Simulation summary

[PBEsol] ordered Ti0.5Hf0.5C in P4/mmm: elastic Debye temperature = 659.0 K
[PBEsol] wurtzite BP in P6_3mc, under an applied pressure of 4 GPa: elastic Debye temperature = 1079 K; vs measured: BP (F-43m) at ambient pressure: Debye temperature = 985 K
[PBE] Hf2CP in P-3m1: elastic Debye temperature = 374.5 K
[r²SCAN] TaNb2 in I4/mmm: elastic Debye temperature = 250.9 K
[PBEsol] ordered Si0.5Sn0.5 in Imm2: elastic Debye temperature = 276.1 K
[PBEsol] AgCuSn2 in P-3m1: elastic Debye temperature = 231.9 K
[PBEsol] 4H-Ag in P63/mmc: elastic Debye temperature = 239.6 K; vs measured: Ag (phase not stated): Debye temperature = 220 K (100 to 300 K, calorimetric, chosen to fit specific heat at 100-300 K)
[PBEsol] defect chalcopyrite HgIn2Te4 in I-4: elastic Debye temperature = 151.4 K
[PBEsol] ScInN2 in R3m: elastic Debye temperature = 402.7 K
[PBE] ScInAlN3 in P3m1: elastic Debye temperature = 667.2 K
[PBEsol] ordered Ta0.75Nb0.25C in Cmmm: elastic Debye temperature = 619.0 K
[PBEsol] PbFI in P4/nmm: elastic Debye temperature = 141.9 K